Computed values

compound	space group	case	functional	result
Ne63Li	Fm-3m, #225	-	r2SCAN meta-GGA	enthalpy of formation -0.01 eV per atom
PbSr2BaF8	R-3m, #166	-	r2SCAN meta-GGA	enthalpy of formation -3.81 eV per atom
GeSb4S7	P-3m1, #164	start: HSE06	GW (G₀W₀@HSE06)	theoretical electronic band gap 0.74 eV
NbZrC2	R-3m, #166	-	r2SCAN, Reuss's bound at 300 K	bulk modulus in the Reuss approximation at T = 300 K from the r2SCAN meta-GGA 262.2 GPa
SrB2S4	P21/c, #14	-	r2SCAN, without spin-orbit coupling, over all directions	me* 1.81 m_0
Ru2LiB2	P4/mbm, #127	-	r2SCAN meta-GGA	enthalpy of formation -0.36 eV per atom
α-Ga4GeO8	C2/m	-	a search for hops corrected in HSE06 (with a learned potential, which alone relaxed some or all structures)	HSE06 migration barrier of interstitial Cu along the lowest-energy path 0.11 eV
CuHg2GaS4	Pmn21	-	r2SCANh	magnetic moment 0.00 μB per atom